amorphous Ga2O3, Ga atom (bonded to 4 O; 2.96 Å from the defect) at interstitial H (charge -1; as H on metal; nearest metals Ga at 1.6 Å, Ga at 1.9 Å, Ga at 2.9 Å, Ga at 3.0 Å and Ga at 3.4 Å) by HSE06 on r2SCAN geometries (remark: such values missed their lab check; a learned potential made the glass; usually not the lowest form at this charge; includes a lasting rearrangement of the glass) => ⁷¹Ga NMR quadrupolar coupling parameter C_Q -21.3 MHz
amorphous gallium-zinc oxide (5:1 Ga:Zn), Ga atom (bonded to 4 O; 2.46 Å from the defect) at interstitial H (charge +1; as a hydroxyl; nearest metals Ga at 2.5 Å, Ga at 2.5 Å, Ga at 2.8 Å, Zn at 3.1 Å and Zn at 3.3 Å) by r2SCAN (remark: such values missed their lab check; a learned potential made the glass) => ⁷¹Ga NMR quadrupolar coupling parameter C_Q 19.6 MHz, η (EFG) 0.43
amorphous Ga-Zn oxide (Ga:Zn = 2:1), Ga atom (bonded to 4 O at 1.87 to 1.94 Å), defect-free, quenched sample 6 by r2SCAN (remark: such values missed their lab check; a learned potential made the glass) => ⁷¹Ga NMR quadrupolar coupling parameter C_Q 29.9 MHz, η (EFG) 0.41
amorphous indium-gallium oxide (1:5 In:Ga), Ga atom (neighbours O at 1.87, 1.87 and 1.91 Å; H at 1.62 Å; nearest metal Ga at 2.98 Å; 1.62 Å from the defect) at an O vacancy holding one H (charge -1; as H on metal; the missing O was bonded to 3 Ga; nearest metals Ga at 1.8 Å, Ga at 1.8 Å, Ga at 2.6 Å, Ga at 3.4 Å and Ga at 3.5 Å) by HSE06 on r2SCAN geometries (remark: such values missed their lab check; a learned potential made the glass; metals trap two of the electrons, and in HSE06 such forms are almost never as stable as charge +1; includes a lasting rearrangement of the glass) => ⁷¹Ga NMR quadrupolar coupling parameter C_Q 9.5 MHz, η (EFG) 0.80
amorphous indium-gallium oxide (1:2 In:Ga), Ga atom (with a share of the trapped electrons; neighbours O at 1.85, 1.88 and 1.88 Å; nearest metal In at 2.54 Å; 2.83 Å from the defect) at an O vacancy holding one H (charge -1; as H on metal; the missing O was bonded to 3 In and 1 Ga; nearest metals Ga at 1.8 Å, In at 2.2 Å, In at 2.4 Å, In at 2.7 Å and Ga at 2.8 Å) by r2SCAN (remark: such values missed their lab check; a learned potential made the glass; metals trap two of the electrons, and in HSE06 such forms are almost never as stable as charge +1; includes a lasting rearrangement of the glass) => ⁷¹Ga NMR quadrupolar coupling parameter C_Q -13.3 MHz, η (EFG) 0.71
amorphous In-Ga-Zn oxide (In:Ga:Zn = 1:4:1), Ga atom (bonded to 4 O; 3.35 Å from the defect) at an O vacancy (charge 0; the missing O was bonded to 1 In and 2 Ga; nearest metals Ga at 1.3 Å, In at 1.9 Å, Ga at 2.0 Å, Zn at 3.3 Å and Ga at 3.4 Å) by LAK on r2SCAN geometries (remark: such values missed their lab check; a learned potential made the glass) => ⁷¹Ga NMR quadrupolar coupling parameter C_Q 20.8 MHz
amorphous In-Ga-Zn-O (In:Ga:Zn = 2:3:1), Ga atom (bonded to 4 O at 1.83 to 1.88 Å) (the highest in coupling of 5 such), pristine structure from quench run 3 by r2SCAN (remark: such values missed their lab check; a learned potential made the glass) => ⁷¹Ga NMR quadrupolar coupling parameter C_Q 17.4 MHz, η (EFG) 0.59